3R-CuO2Rh; r2SCAN; shear modulus: 49 GPa; Young's modulus: 134 GPa